Simulation summary

formula, case, theory, remark, product-state length of the new Hf-F bond [Å], product-state length of the new O-H bond [Å]
"chlorinated m-HfO2(-111), terminal Cl 2.3 nm⁻², bridging Cl 6.9 nm⁻²", "etch step *HfCl2 + *O + HF(g) + HF(g) → *HfCl2-F + *O-H + HF(g) (HF splitting its H-F bond over HfCl2 and O, with a second HF as the proton's relay), at a site where one Hf atom starts bonded to O at 1.98, O at 2.03, O at 2.06, O at 2.17, O at 2.31, Cl at 2.42, Cl at 2.73 Å, 1.31 nm² cell", r2SCAN+rVV10, includes the strain of a crowded layer, 2.24, 0.98